Computed values

Crystal  Symmetry  Case  Theory  Remark  Formation energy [eV]
CaIrSn  P31m  neutral tin-site vacancy, 27-atom supercell, referenced to the pure elements  PET-OMat-S (machine-learned potential)  -  2.3
S₈SnTaW₂  -  neutral sulfur-site vacancy (next to 1 Ta and 2 W) in a sheet, 36-atom supercell, referenced to the pure elements  hybrid DFT (HSE06)  doubtful: it includes the strain energy of another functional's geometry  3.2
MgPt3  Cmmm  neutral Mg-on-Pt antisite (next to 4 Mg and 8 Pt), 32-atom cell, Pt-rich  MACE-MPA-0 (machine-learned potential)  -  1.7
B₂Ba₂O₆Sr  C2/m  neutral barium-site vacancy, 33-atom supercell, referenced to the pure elements  hybrid DFT (HSE06)  doubtful: it includes the strain energy of another functional's geometry  9.0
RuIr6Ni  P4/mmm  neutral Ir-on-Ni antisite, 32-atom cell, from the pure elements  DFT (r2SCAN)  -  -0.2
HfS₂Te₂Zr  -  neutral zirconium-site vacancy in a sheet, 36-atom supercell, referenced to the pure elements  hybrid DFT (HSE06)  doubtful: it includes the strain energy of another functional's geometry  7.2
Al₆CoCu₂Ni₃  Amm2  neutral aluminum antisite on the nickel site (site 1 of 3), 24-atom supercell, referenced to the pure elements  DFT (r2SCAN)  -  1.7
Pt₂S₃Se₅Sn₂  P3m1  neutral tin interstitial, 48-atom supercell, referenced to the pure elements  hybrid DFT (HSE06)  doubtful: it includes the strain energy of another functional's geometry  1.4
MgN₅Ti₄  Immm  neutral nitrogen interstitial, 50-atom supercell, referenced to the pure elements  DFT-PBEsol  -  4.0
Bi₂NaO₆Ta  R3  neutral tantalum antisite on the sodium site, 40-atom supercell, referenced to the pure elements  OFR2  doubtful: it includes the strain energy of another functional's geometry  1.7
Co₂LaZn₅  Immm  neutral lanthanum-site vacancy, 32-atom supercell, referenced to the pure elements  DFT (r2SCAN)  -  4.4
AgBa₂Ge₃Zn₄  P4̄m2  neutral zinc-site vacancy (site 2 of 3), 40-atom supercell, referenced to the pure elements  hybrid DFT (HSE06)  doubtful: it includes the strain energy of another functional's geometry  1.0